Simulation summary

* alpha-quartz O₂Si [P3₂21, trigonal], iridium on the silicon site (Ir_Si), N↑ − N↓ equivalent to 1 μB at q = +2 and 0 μB at q = +1: DD-r2SCAN (remark: such values missed their lab check) E_em^vert (e⁻ capture, initial q = +2) 7.95 eV, vertical optical ionization energy, electron to the conduction band, initial charge state +1 10.40 eV, vertical emission energy for recombination of a valence band hole with the defect in charge state +1 0.18 eV, vertical photoionization energy for hole emission from charge state +2 2.63 eV
* amorphous InGaZnO4 of low density (5.53 g/cm³), Zn atom (neighbours O at 1.93, 1.95, 1.97 and 2.01 Å; nearest metal In at 3.11 Å; 2.96 Å from the defect) at interstitial H (charge 0; as H on metal; nearest metals In at 2.1 Å, In at 2.7 Å, In at 2.8 Å, Zn at 3.0 Å and In at 3.4 Å): DFT-r2SCAN (remark: a learned potential made the glass; the isotropic part lacks core polarization; this form is never the stable one in HSE06) isotropic value of the ⁶⁷Zn hyperfine A tensor -8.0 MHz, principal value of A(⁶⁷Zn) with the smallest magnitude -7.4 MHz, principal ⁶⁷Zn hyperfine coupling constant of intermediate magnitude -7.9 MHz, principal ⁶⁷Zn hyperfine coupling constant of largest magnitude -8.7 MHz